DFT results

quadruple perovskite CaCu₃Ru₄O₁₂ by DFT-r2SCAN => volume-normalised absorption cross-section of a small spherical particle in water over 400–700 nm 16 μm²/μm³, volume-normalised absorption cross-section of a small spherical particle in water over 700–1350 nm 14 μm²/μm³
NiAs-type CrSb by DFT-r2SCAN => volume-normalised absorption cross-section of a small spherical particle in water over 400–700 nm 12 μm²/μm³, volume-normalised absorption cross-section of a small spherical particle in water over 700–1350 nm 5.6 μm²/μm³
tetragonal PtBe₁₂ [I4/mmm, #139] by DFT-r2SCAN => volume-normalised absorption cross-section of a small spherical particle in water over 400–700 nm 11 μm²/μm³, volume-normalised absorption cross-section of a small spherical particle in water over 700–1350 nm 5.7 μm²/μm³
ScRu3B4 [Cmcm] by DFT-r2SCAN => volume-normalised absorption cross-section of a small spherical particle in water over 400–700 nm 8.1 μm²/μm³, volume-normalised absorption cross-section of a small spherical particle in water over 700–1350 nm 2.1 μm²/μm³